DFT results

Formula  System  Functional  Result
4H-SiC  Mn at the Si position, 4H polytype, charge -2, spin 5/2, on the hexagonal site of Si, about C3v symmetry, nucleus: C with 3 Si at 1.81 to 1.82 Å and 1 Mn at 2.07 Å, 2.07 Å from the atom with the most spin  HSE06  ¹³C Fermi contact term a -5.00 MHz; dipolar part of the ¹³C hyperfine interaction, (A∥ − A$_{iso}$)/2 0.94 MHz; spin density integrated over the atom's Voronoi cell 0.034 electrons; N$_{s}$↑ − N$_{s}$↓ in the atom's PAW sphere -0.004 electrons; p contribution to the site's PAW-sphere spin magnetisation -0.012 electrons
diamond (C)  H interstitial defect neighboring substitutional N, charge +1, spin 1/2, about C3v symmetry, nucleus: C with 4 C at 1.53 to 1.56 Å, 2.53 Å from the atom with the most spin, mean of 6 alike  PBEsol on HSE06 geometries  ¹³C Fermi contact term a 6.05 MHz; dipolar part of the ¹³C hyperfine interaction, (A∥ − A$_{iso}$)/2 0.94 MHz; spin density integrated over the atom's Voronoi cell 0.006 electrons